* MoWTe4, sheet, +1.5% biaxial strain in its plane: Stillinger-Weber (force field) strain energy per atom 5.285 meV/atom, mean in-plane stress (σxx + σyy)/2 (negative in compression) 1.485 N/m
* TiHfSr3O7 in I4mm, uniaxial strain ε = -2.4% along [100]: PET-OMAD-S (machine-learned potential) strain energy per atom 6.735 meV/atom, applied uniaxial stress (σ > 0 for tension) -6.313 GPa
* ordered CoGe0.25Si0.75 in R3, biaxial ε∥ = -3%, (10-10) plane: PBEsol strain energy per atom 27.47 meV/atom, avg. in-plane stress (+ = tension) -13.95 GPa
* Al2In2N3P in Pmm2, +2.25% equibiaxial strain in (001), other strain components zero: PET-OMAD-S (machine-learned potential) strain energy per atom 12.62 meV/atom, avg. in-plane stress (+ = tension) 5.780 GPa
* natrite (soda ash), +3.6% equibiaxial strain in (100), other strain components zero: MACE-MPA-0 (machine-learned potential) strain energy per atom 10.22 meV/atom, avg. in-plane stress (+ = tension) 3.356 GPa
* ordered PbS0.75Se0.25 in Pmmm, -3.6% equibiaxial strain in (001), other strain components zero: PBEsol strain energy per atom 32.64 meV/atom, avg. in-plane stress (+ = tension) -5.914 GPa
* Sr2ScNbO6 in I4/m, +3% uniaxial strain along [100], other dimensions held: LAK strain energy per atom 9.011 meV/atom, applied uniaxial stress (σ > 0 for tension) 7.406 GPa
* aluminum nitride in Fm-3m, biaxial ε∥ = -4.5%, (110) plane: r2SCAN strain energy per atom 83.43 meV/atom, avg. in-plane stress (+ = tension) -38.26 GPa
* HfTi5CN5 in Cm, uniaxial strain ε = +1% along [100]: GFN1-xTB (tight binding) strain energy per atom 0.925 meV/atom, applied uniaxial stress (σ > 0 for tension) 2.784 GPa
* yttrium scandate in P6_3/mmc, biaxial ε∥ = -1.2%, (10-10) plane: PBE strain energy per atom 3.046 meV/atom, avg. in-plane stress (+ = tension) -2.878 GPa
* ordered Ga0.5Al0.5P in P3m1, uniaxial strain ε = +1.5% along [11-20]: PET-OMat-S (machine-learned potential) strain energy per atom 1.786 meV/atom, applied uniaxial stress (σ > 0 for tension) 1.821 GPa
* AlBNP in P-6m2, uniaxial strain ε = +2% along [11-20]: RPBE+D3 strain energy per atom 6.398 meV/atom, applied uniaxial stress (σ > 0 for tension) 7.130 GPa